First-principles data

Q: What does r2SCAN+rVV10 give for Tl2SnAs2O6 (P-3m1)?
A: The atomic volume is 16.6 Å3/atom.

Task: estimate the DFT-r2SCAN result for Sc3Ta3Ru10B4 (Amm2).
Answer: atomic volume 13.5 Å3/atom

Q: What does DFT-r2SCAN give for Co3GaN (Pm-3m)?
A: The atomic volume is 10.3 Å3/atom.

Q: What does r2SCAN+U+rVV10 give for CoGaBrCl4 (P-1)?
A: The atomic volume is 26.4 Å3/atom.